Within r²SCAN+rVV10, the (100) facet of C2H8Cl2CuN4 (C2/c) (terminated by CuNCl over N, from the bulk band edges) is found to have an E_vac − E_VBM of 6.69 eV.
Within DFT-HSE06, the (20-3) facet of Bi2AsS2 (C2/m) (terminated by S over S and As, from the bulk band edges) is found to have an E_vac − E_VBM of 5.30 eV.
The (100) facet of La4As2O3S6 (Iba2) (terminated by AsS over S, S and La, from the bulk band edges) was studied in DFT-r2SCAN, where its E_vac − E_VBM equals 6.64 eV.
The (01-12) facet of 1:2 ordered perovskite Ba3CaNb2O9 (terminated by half a layer of O over BaNb, from the bulk band edges) was studied in DFT-r2SCAN, where its E_vac − E_VBM equals 5.54 eV.
Within DFT-HSE06, the (001) facet of CdSbS2Br (C2/m) (terminated by Br over Cd, from the bulk band edges) is found to have an E_vac − E_VBM of 7.30 eV.
Within DFT-r2SCAN, the (111) surface of Ba2SnS3F2 (Pnma) (ending in half a plane of S over half a plane of S, half a plane of Sn, half a plane of S and Sn, from the bulk band edges) is found to have an E_vac − E_VBM of 6.20 eV.
The (100) facet of YCuO3 (Pbcm) (terminated by YO2 over O, from the bulk band edges) was studied in DFT-r2SCAN, where its E_vac − E_VBM equals 5.77 eV.
The (100) facet of Ru2Ge3 (P-4c2) (terminated by half a layer of Ge over Ge and 2 Ru, from the bulk band edges) was studied in DFT-HSE06, where its E_vac − E_VBM equals 4.50 eV.